Task: estimate the rev-vdW-DF2 result for NH3 adsorbed on the MeCp-precovered Ir(211) surface (1.6 MeCp/nm²) (in-plane cell area 1.82 nm²).
Answer: nearest surface Ir distance from adsorbate N 2.15 Å and max. N-H bond length (adsorbate) 1.03 Å